DFT results

tetragonal Sn2Zr6O (#128), Hf incorporated on the Zr sublattice (13-fold site), 1/24 substitution by rev-vdW-DF2 → DOS within ~0.4 eV of E_F 0.693 states/eV per atom
tetragonal YCaCuNa2S4 (#111) by GGA-PBEsol → electron band mass 0.47 m_0
orthorhombic Al3TaTi2 (#65), neutral Al vacancy (next to 4 Al, 4 Ta and 4 Ti), supercell size: 36 atoms, reference: pure elements by r2SCAN+D3(BJ) (remark: doubtful: it includes the strain energy of another functional's geometry) → formation enthalpy 3.33 eV
triclinic Sn4TiS9Se (#1), neutral S vacancy (site 6 of 9), supercell of 30 atoms by CAM-B3LYP → computed largest E_g near the Fermi energy 3.252 eV, computed energy gap between occupied and unoccupied states 3.252 eV
orthorhombic Ca3ScNBi2 (#71) by r²SCAN → cell parameter a 4.549 Å, lattice parameter b 4.775 Å, unit-cell edge length c 16.23 Å, D_calc 5.625 g/cc, mean nearest-neighbor separation 2.640 Å, mean bond length at the Bi site for 9-fold coordination 3.279 Å
(110)-oriented tetragonal HfGeO4 surface (#141), film thickness 11.8 Å by MACE-MPA-0 (machine-learned potential) → surface formation energy 1.03 J/m^2
tetragonal Al3Sc2La (#123) by r²SCAN → cell parameter a 3.502 Å, unit-cell edge length c 10.69 Å, D_calc 3.923 g/cc, mean nearest-neighbor separation 2.991 Å, min. internuclear distance 2.923 Å
CaCoF5 (C2/c) by PBEsol+SOC (remark: not the ground state) → largest local spin magnetic moment μ_spin 3.103 Bohr magnetons, maximum absolute m_orb over all atomic sites 0.147 Bohr magnetons
tetragonal Al5Ni4Co3Ti2 (#99), Li incorporated on the Ni sublattice (site 3 of 4), x_Li = 12.5% by BEEF-vdW → DOS within ~0.4 eV of E_F 0.723 states/eV per atom
Rb3MgH5 (I4/mcm), Ga substituting for Mg, 1 in 4 by GGA-PBEsol → energy of substitution 1.32 eV
hexagonal Pt3Hf5 (#193), neutral Hf vacancy (8-fold site), 32-atom host supercell, Pt-rich regime by SevenNet-0 (machine-learned potential) → formation enthalpy -0.93 eV
Chevrel-phase Mo6YS8 by r2SCAN+rVV10 → DOS within ~0.4 eV of E_F 0.354 states/eV per atom
(100)-oriented tetragonal Pt8Ge surface (#139), film thickness 8.3 Å by HSE06 (remark: doubtful: it includes the strain energy of another functional's geometry) → surface formation energy 1.77 J/m^2
(10-10)-oriented hexagonal Al5Si surface (#189), film thickness 16.9 Å by r²SCAN → electron work function 4.15 eV
tetragonal Mo2TaTi (#123) by MS-PBEl → DOS within ~0.4 eV of E_F 1.192 states/eV per atom
(100)-oriented tetragonal Sc4CS3 surface (#139), film thickness 12.6 Å by GGA-PBEsol → surface formation energy 0.72 J/m^2